First-principles data

Task: estimate the r²SCAN result for substitutionally In-doped w-CdS (P6_3mc), In on 6.25% of the Cd sites, 1.2×10²¹ cm⁻³ (periodic array of neutral dopants, at the undoped r2SCAN+rVV10 lattice, no spin-orbit coupling) (remark: the same calculation in HSE06 missed its lab check).
Answer: theoretical shift in band-gap energy when the undoped host is given as many electrons, balanced by a uniform positive background charge -0.037 eV, blue shift of the absorption edge of the undoped host at the same electron concentration in jellium 1.548 eV, m*<sub>e</sub>,opt of the undoped host at matched carrier density with jellium compensation 0.507 m₀ and unscreened ħω_p (undoped host, same electron count, jellium background) 1.84 eV

Q: What does r²SCAN give for I-doped wurtzite CdS (P6₃mc) with I on 1.39% of the S sites (2.8×10²⁰ cm⁻³) (periodic array of neutral dopants, at the undoped r2SCAN+rVV10 lattice, no spin-orbit coupling) (remark: the same calculation in HSE06 missed its lab check)?
A: The theoretical shift in band-gap energy when the undoped host is given as many electrons, balanced by a uniform positive background charge is -0.008 eV, the blue shift of the absorption edge of the undoped host at the same electron concentration in jellium is 0.762 eV, the m*<sub>e</sub>,opt of the undoped host at matched carrier density with jellium compensation is 0.304 m₀ and the unscreened ħω_p (undoped host, same electron count, jellium background) is 1.12 eV.

Task: estimate the HSE06 on r2SCAN geometries result for AlAs (F-43m) with Ge on 6.25% of the As sites (1.4×10²¹ cm⁻³) (periodic array of neutral dopants, at the undoped r2SCAN lattice, no spin-orbit coupling) (remark: this method missed its lab check).
Answer: theoretical band gap change of the undoped host at the same hole concentration in a jellium background 0.020 eV, m*<sub>opt</sub> (undoped host + jellium, same hole concentration) 0.554 m₀ and bare plasma frequency ω<sub>p</sub> of the pristine host at equal hole density in a uniform neutralising background 1.84 eV

Q: What does TASK on r2SCAN geometries give for InGaZnO4 (R3m) with Br on 6.25% of the O sites (3.1×10²¹ cm⁻³) (crystal with Ga and Zn in separate layers, periodic array of neutral dopants, site beside 1 Ga and 3 Zn, at the undoped r2SCAN lattice, site symmetry 3m, no spin-orbit coupling) (remark: the same calculation in HSE06 missed its lab check; the structure may be peculiar to so small a cell)?
A: The theoretical shift in band-gap energy when the undoped host is given as many electrons, balanced by a uniform positive background charge is -0.074 eV, the blue shift of the absorption edge of the undoped host at the same electron concentration in jellium is 1.866 eV, the m*<sub>e</sub>,opt of the undoped host at matched carrier density with jellium compensation is 0.649 m₀ and the unscreened ħω_p (undoped host, same electron count, jellium background) is 2.55 eV.

Task: estimate the HSE06 on r2SCAN geometries result for InAlP2 (P-4m2) with Cd on 12.5% of the In sites (1.4×10²¹ cm⁻³) (ordered alloy, periodic array of neutral dopants, at the undoped r2SCAN lattice, no spin-orbit coupling) (remark: this method missed its lab check).
Answer: theoretical band gap change of the undoped host at the same hole concentration in a jellium background 0.011 eV, m*<sub>opt</sub> (undoped host + jellium, same hole concentration) 0.664 m₀ and bare plasma frequency ω<sub>p</sub> of the pristine host at equal hole density in a uniform neutralising background 1.68 eV

Q: What does TASK on r2SCAN geometries give for BAs (space group F-43m) doped with Si to 2.3×10²¹ cm⁻³ (6.25% substitution of As) (periodic array of neutral dopants, at the undoped r2SCAN lattice, no spin-orbit coupling) (remark: the same calculation in HSE06 missed its lab check)?
A: The theoretical band gap change of the undoped host at the same hole concentration in a jellium background is 0.039 eV, the m*<sub>opt</sub> (undoped host + jellium, same hole concentration) is 0.343 m₀ and the bare plasma frequency ω<sub>p</sub> of the pristine host at equal hole density in a uniform neutralising background is 3.03 eV.

Q: What does LAK on r2SCAN geometries give for hexagonal InN (P63mc) with Te substituting for 6.25% of the N atoms (2.0×10²¹ cm⁻³) (periodic array of neutral dopants, at the undoped r2SCAN lattice, no spin-orbit coupling) (remark: the same calculation in HSE06 missed its lab check)?
A: The theoretical shift in band-gap energy when the undoped host is given as many electrons, balanced by a uniform positive background charge is -0.041 eV, the blue shift of the absorption edge of the undoped host at the same electron concentration in jellium is 2.250 eV, the m*<sub>e</sub>,opt of the undoped host at matched carrier density with jellium compensation is 0.556 m₀ and the unscreened ħω_p (undoped host, same electron count, jellium background) is 2.23 eV.

Q: What does LAK on r2SCAN geometries give for α-Ga<sub>2</sub>O<sub>3</sub>:Ge (R-3c) with Ge_Ga on 3.12% of Ga sites, 1.3×10²¹ cm⁻³ (periodic array of neutral dopants, at the undoped r2SCAN lattice, no spin-orbit coupling) (remark: the same calculation in HSE06 missed its lab check)?
A: The theoretical shift in band-gap energy when the undoped host is given as many electrons, balanced by a uniform positive background charge is -0.014 eV, the m*<sub>e</sub>,opt of the undoped host at matched carrier density with jellium compensation is 0.438 m₀ and the unscreened ħω_p (undoped host, same electron count, jellium background) is 2.02 eV.

Task: estimate the HSE06 on r2SCAN+rVV10 geometries result for 2H-WSe2 (P63/mmc) with Sb on 2.08% of the Se sites (6.7×10²⁰ cm⁻³) (bulk layered crystal, periodic array of neutral dopants, at the undoped r2SCAN+rVV10 lattice, no spin-orbit coupling) (remark: this method missed its lab check).
Answer: theoretical band gap change of the undoped host at the same hole concentration in a jellium background -0.030 eV

Q: What does LAK on r2SCAN geometries give for AlAs (F-43m) with Zn on 6.25% of the Al sites (1.4×10²¹ cm⁻³) (periodic array of neutral dopants, at the undoped r2SCAN lattice, no spin-orbit coupling) (remark: the same calculation in HSE06 missed its lab check)?
A: The theoretical band gap change of the undoped host at the same hole concentration in a jellium background is 0.042 eV, the m*<sub>opt</sub> (undoped host + jellium, same hole concentration) is 0.598 m₀ and the bare plasma frequency ω<sub>p</sub> of the pristine host at equal hole density in a uniform neutralising background is 1.77 eV.

Task: estimate the r²SCAN result for MgZnO<sub>2</sub>:F (space group Pmc2₁) with F substituting 3.12% of O, [F_O] = 1.3×10²¹ cm⁻³ (ordered alloy, periodic array of neutral dopants, site beside 2 Mg and 2 Zn, at the undoped r2SCAN lattice, site symmetry m, no spin-orbit coupling) (remark: the same calculation in HSE06 missed its lab check; another form is close in energy, and other methods may prefer it).
Answer: theoretical shift in band-gap energy when the undoped host is given as many electrons, balanced by a uniform positive background charge -0.030 eV, blue shift of the absorption edge of the undoped host at the same electron concentration in jellium 1.085 eV, m*<sub>e</sub>,opt of the undoped host at matched carrier density with jellium compensation 0.505 m₀ and unscreened ħω_p (undoped host, same electron count, jellium background) 1.90 eV

Q: What does TASK on r2SCAN geometries give for Br-substituted CdTe (F-43m, 1.56% Br occupancy on the Te site, 2.3×10²⁰ cm⁻³) (periodic array of neutral dopants, at the undoped r2SCAN+rVV10 lattice, no spin-orbit coupling) (remark: the same calculation in HSE06 missed its lab check)?
A: The theoretical shift in band-gap energy when the undoped host is given as many electrons, balanced by a uniform positive background charge is -0.016 eV, the blue shift of the absorption edge of the undoped host at the same electron concentration in jellium is 0.718 eV, the m*<sub>e</sub>,opt of the undoped host at matched carrier density with jellium compensation is 0.296 m₀ and the unscreened ħω_p (undoped host, same electron count, jellium background) is 1.02 eV.